First-principles data

[DFT (LDA)] Na2LaSbTe2S2 in P2/m (remark: doubtful: it includes the strain energy of another functional's geometry): Na2LaSbTe4–Na2LaSbS4 mixing energy (P2/m endmembers as reference) = 24.58 meV/atom
[DFT-r2SCAN] Na2LaSbTe3S in Pm (remark: doubtful: the cell and its end members may not have kept one structure): Na2LaSbTe4–Na2LaSbS4 mixing energy (P2/m endmembers as reference) = -5.015 meV/atom
[PET-OMAD-S (machine-learned potential)] Na2LaSbTeS3 in Pm (remark: doubtful: the cell and its end members may not have kept one structure): Na2LaSbTe4–Na2LaSbS4 mixing energy (P2/m endmembers as reference) = -7.154 meV/atom